Simulation summary

Formula  System  Method  Remark  Result
B2 AuZn  (001) single crystal, in-plane transport perpendicular to [100], fully diffuse surface scattering (p = 0)  r²SCAN + a Boltzmann size-effect model  not checked against measurements; its bulk resistivity comes from a calculation that missed its lab check; the phonons aren't converged; the lattice has imaginary phonons at 295 K in one or more functionals  295 K resistivity of a square nanowire, 5 nm × 5 nm cross-section 28.5 μΩ cm; 295 K resistivity of a square nanowire, 10 nm × 10 nm cross-section 19.9 μΩ cm; 295 K resistivity of a square nanowire, 20 nm × 20 nm cross-section 15.2 μΩ cm
a-Si3N4 surface bearing 4.3 NH2 groups and 4.3 NH groups per nm²  reaction [C5H7O2]* + HfCp(NMe2)3 → NMe2* + [C5H7O2]Hf(C5H5)(NMe2)2 (HfCp(NMe2)3 = (cyclopentadienyl)tris(dimethylamido)hafnium) at a full inhibitor layer of acetylacetone (enol) (bound by Hacac + NH2* → C5H7O2* + NH3; 3.4 per nm²), less one molecule per cell,, supercell area 1.16 nm², p_gas = 10 Pa  transition-state theory on HSE06-D3(BJ)//r²SCAN+rVV10  not checked against measurements; from a constrained structure, not a true saddle; its edge-sharing tetrahedra may be unusually reactive; one patch of a glass that a learned potential made; the final products' energy is unknown; the slab has a lower form; with estimated vibrations  log10 of the net turnover frequency in s⁻¹ at 150 °C, neglecting competing reactions -49.0; log10 of the net turnover frequency in s⁻¹ at 250 °C, neglecting competing reactions -40.4; log10 of the net turnover frequency in s⁻¹ at 350 °C, neglecting competing reactions -34.6
one Xe atom on free-standing monolayer h-BN with a ten-atom hole (two fused rings) whose 8 rim atoms each carry one H  the relaxed defect's two sides differ, and one is called the upper  RPBE-D3(0) on r²SCAN+rVV10 geometries  r2SCAN+rVV10 missed its lab check on the few such cases measured; partly strain, at r2SCAN+rVV10's lattice constant  saddle-point energy for passage through the sheet, referenced to the gas phase 0.26 eV; barrier to pass through the sheet from its physisorption well on the upper side 0.41 eV
Pb replacing Cu at the Σ5 [001](310) symmetrical tilt boundary of fcc Cu  0 K tensile test normal to the grain boundary with no lateral cell relaxation, one Pb atom for every 0.20 nm² of boundary, 40-site bicrystal model measuring 3.6 Å in its narrowest direction with a boundary every 12 Å  r²SCAN  -  mean lateral stress (at the highest normal stress, tension positive) 6.9 GPa; shear stress on the boundary plane (at the highest normal stress) 0.0 GPa
D019 Ni3Sn  -  r²SCAN + SOC + Boltzmann transport  the same calculation in r2SCAN missed its lab check  ρph along the a axis at 373 K 22.4 μΩ cm; c-axis phonon-limited resistivity at 373 K 9.15 μΩ cm; ρph,avg at 373 K (average over directions) 15.1 μΩ cm
CH3CCH* dissociation to CH2CCH* + H* at the (211) surface of rhodium  -  harmonic transition-state theory on RPBE//rev-vdW-DF2  -  base-10 logarithm of the forward reaction rate constant in s⁻¹ at 200 °C 6.7; base-10 logarithm of the forward reaction rate constant in s⁻¹ at 300 °C 7.7; base-10 logarithm of the forward reaction rate constant in s⁻¹ at 400 °C 8.4; log10 of the reverse rate constant in s⁻¹ at 300 °C, per site at unit coverages 7.6; common logarithm of the reaction probability per molecule striking the surface from the gas at 300 °C 0.0
diamond cubic silicon  point defect Rh_Si, N↑ − N↓ equivalent to 0 μB at q = +1 and 1 μB at q = 0  HSE  such energies were too low in their lab check  vertical emission energy for radiative electron capture at charge state +1 0.39 eV; vertical defect-to-conduction-band transition energy, initial charge 0 0.74 eV; vertical PL energy, valence band hole captured by the defect at q = 0 0.40 eV; vertical optical transition energy for hole ionization at q = +1 0.75 eV
gaseous ZrCl4(thf)⁺  doublet, cation of: tetrachloro(tetrahydrofuran)zirconium  ωB97X-D3(BJ)  -  highest Hirshfeld-partitioned spin population at a single Cl center 0.53; Hirshfeld spin population on the tetrahydrofuran ligand 0.00
hydroxylated α-cristobalite SiO2(101) with 4.9 single silanols per nm²  reaction O-SiCl3* + NH3 → O-SiCl2(NH2)* + HCl (co-reactant's ligand exchange; following O-H* + SiCl4 → O-SiCl3* + HCl; the grafted Si is bonded to one O of the surface), 1.63 nm² simulation cell  rev-vdW-DF2//r²SCAN+rVV10  r2SCAN+rVV10 missed its lab check on barriers  Ea (relative to the adsorbed state) 0.62 eV; relative energy of the transition state (zero = separated reactants) -0.08 eV; reverse barrier (from the adsorbed state) 0.58 eV; energetic span δE, max(Ej − Ei) with state j after state i, desorption included 0.74 eV
reaction Mo(PhEt)2* → Mo(cyclo[C(CHCH3)CHCHCHCHCH])(PhEt)* + H* on Mo(321)  PhEt: ethylbenzene  rev-vdW-DF2  -  breaking C-H bond distance at the TS 1.57 Å; ν_imag of the transition state (magnitude, slab frozen) 915 cm⁻¹; net atomic Bader charges summed over the adsorbate in the transition state -1.84 e; ZPE difference between transition state and initial state -0.16 eV
aqueous cleavage of the Si-O bond of SiF2-O in the ring SiF2O(SiH2O)3 (a cluster model of SiO2) by HF2⁻  3 additional explicit H₂O, etchant at 1 mol L⁻¹, associative reaction path  LC-ωPBE-D3(BJ)/SMD//B3LYP-D4  this method missed its lab check; the change with temperature is unreliable  log10 k (Eyring, per bond, k in s⁻¹, 80 °C, 1 M etchant) 6.6
amorphous Ga-Zn oxide (Ga:Zn = 1:1)  Ga atom (bonded to 5 O; 3.78 Å from the defect) at an O vacancy (charge +2; the missing O was bonded to 1 Ga and 3 Zn; nearest metals Ga at 2.5 Å, Zn at 2.6 Å, Zn at 2.7 Å, Zn at 2.8 Å and Ga at 3.6 Å)  r²SCAN  such values missed their lab check; a learned potential made the glass; includes a lasting rearrangement of the glass  ⁷¹Ga QCC (C_Q) 13.1 MHz; quadrupolar asymmetry 0.53
non-crystalline Al2O3 with 7.2 surface OH groups per square nanometer  reaction O-H* + Ru(tmm)(CO)3 → O-Ru(CO)3(tmm·H)* (Ru(tmm)(CO)3 = tricarbonyl(trimethylenemethane)ruthenium), 1.11 nm² periodic slab model  HSE06-D3(BJ)//r²SCAN+rVV10  not checked against measurements; one patch of a glass that a learned potential made; the slab has a lower form  reaction energy from the separated reactants to the adsorbed products -0.39 eV
gas-phase dissociative electron attachment e⁻ + SnMeI3 → SnMeI2 + I⁻  -  PBE0-D3(BJ)//ωB97X-D3(BJ)  not checked against measurements  thermochemical threshold at 0 K -0.43 eV
gas-phase reaction Ru(iPr-amd)3 + H2O → Ru(OH)(iPr-amd)2 + HiPr-amd  iPr-amd: N,N'-diisopropylacetamidinato  PBE0-D3(BJ)  -  size of the imaginary frequency along the reaction coordinate at the transition state 146 cm⁻¹; transition-state O-H bond length (bond being broken) 1.008 Å; transition-state Ru-N bond length (bond being broken) 2.721 Å; TS N-H bond distance (bond being made) 1.632 Å; TS Ru-O bond distance (bond being made) 2.517 Å
interstitial Ba in amorphous Si3N4  q = 0, average of the lowest-energy sites of the cells  r²SCAN  not checked against measurements; a learned potential made the glass; the guest binds to a flaw of the glass in some cells  solution energy referenced to bulk Ba -1.91 eV; E_sol (ref. free Ba atom) -3.93 eV
α-gallium(III) nitride  point defect Sb_N, charge +1, spin 1/2, about C1 symmetry, nucleus: Ga with 4 N at 1.92 to 1.96 Å, 5.01 Å from the atom with the most spin  r²SCAN on HSE06 geometries  -  ⁶⁹Ga nuclear quadrupole coupling eQV_zz/h -11.4 MHz; N↑ − N↓ in the atom's Voronoi cell 0.007 electrons
zinc blende AlN with Ca on 4.17% of the cation sites and V on 2.08% of the cation sites  stress-free, one quasi-random Al45Ca2VN48 cell  LDA  not checked against measurements  ΔE vs. wurtzite (B4) 61.8 meV per formula unit
one Ca atom on free-standing monolayer h-BN with a single B vacancy whose 3 rim atoms are replaced by O  -  r²SCAN+rVV10  this method missed its lab check  E_ads at the most favorable site, referenced to the isolated atom, positive for binding 0.78 eV; ETS (through-sheet penetration, free atom = 0) 1.91 eV; lowest-energy-site energy with respect to bulk calcium 1.46 eV; transition-state energy of through-layer migration, bulk calcium as reference 4.14 eV; energy at the most stable site relative to an adatom on the pristine sheet -0.58 eV; energy change from an adatom on the pristine sheet to the transition state for crossing the sheet 2.10 eV
HF-induced Si–Si bond scission in the silicon model cluster SiH2(OH)–SiF3 in the aqueous phase  3 additional explicit H₂O, etchant at 1 mol L⁻¹, associative reaction path  r²SCAN-D4/SMD//B3LYP-D4  this method missed its lab check; the change with temperature is unreliable  log10 k (Eyring, per bond, k in s⁻¹, 80 °C, 1 M etchant) 4.7
Re cluster with 6 atoms on W(110)  most favorable stacked or standing-up configuration  r²SCAN+rVV10  -  minimum Re–Re distance within the cluster 2.45 Å; shortest distance to a surface W atom 2.40 Å; net atomic charge summed over the cluster, Bader method -1.58 e; net spin magnetization of the cluster by Hirshfeld partitioning 0.0 μB; metal–support adhesion energy of the whole cluster, with the free cluster held in its adsorbed shape (positive if bound) 23.47 eV
polar orthorhombic (Pca21) Hf0.5Zr0.5O2 with uncompensated vacancies on 1.56% of the O sites  clamped to the polar phase's (001) plane at -2% biaxial strain, in its own lowest orientation, one quasi-random Hf16Zr16O63 cell  r²SCAN  not checked against measurements  total energy relative to the ferroelectric orthorhombic (Pca2_1) film -21.4 meV per formula unit
interstitial Zr in amorphous Ta36Si14N50  largest-void insertion with ionic relaxation, mean of the per-site values  r²SCAN  a learned potential made the glass  Bader charge of Zr at its equilibrium site 2.02 e; QTAIM atomic volume of Zr at the equilibrium position 12.4 Å^3; Zr magnetic moment at the energy minimum 0.0 μB; nearest-neighbor distance of Zr in the relaxed structure 2.11 Å
wurtzite AlN co-doped with Ca (33.3% of cation sites) and V (16.7% of cation sites)  fully relaxed Al24Ca16V8N48 supercell, one special quasi-random structure  GGA-PBEsol  -  static dielectric constant perpendicular to c at fixed strain 14.44; static k value along c at fixed strain 14.89